Simulation summary

formula & symmetry & theory & volume per atom [Å³ per atom] \\
\hline
MgAl7 & R-3m & LDA & 16 \\